Calculated properties

r2SCAN meta-GGA predicts that laffittite (HgAgAsS₃) has a mean Ag on-site force constant of 44 N/m, a mean Hg on-site force constant of 74 N/m, a mean As on-site force constant of 176 N/m and a mean S on-site force constant of 116 N/m.
HSE06 + SOC predicts that mobile electrons in Ga₂Te₂Se (Cc, #9) has a Seebeck coefficient S at room temperature and doping concentration 1e+18 cm⁻³ of -387 μV K⁻¹, a Seebeck coefficient S at room temperature and doping concentration 1e+19 cm⁻³ of -200 μV K⁻¹, a Seebeck coefficient S at room temperature and doping concentration 1e+20 cm⁻³ of -110 μV K⁻¹ and a Seebeck coefficient S at room temperature and doping concentration 1e+21 cm⁻³ of -66 μV K⁻¹.
r2SCAN meta-GGA gives Mg3MoN3 (Cmcm) a percentage lattice strain Δa/a at 1% volume dilatation of -0.25, a percent change in lattice parameter b per 1% change in volume of 1.14 and a percent c-axis strain at 1% volumetric strain of 0.12.
r²SCAN+U predicts that CrF₃ (R-3c, #167) (at 300 kelvin) has a lattice contribution to the thermal conductivity along a within one grain of size 100 nm of 11 W m⁻¹ K⁻¹, a lattice thermal conductivity κ_L of an individual 100 nm crystallite along the b axis of 11 W m⁻¹ K⁻¹ and a grain-interior phonon thermal conductivity parallel to c at 100 nm grain size of 17 W m⁻¹ K⁻¹.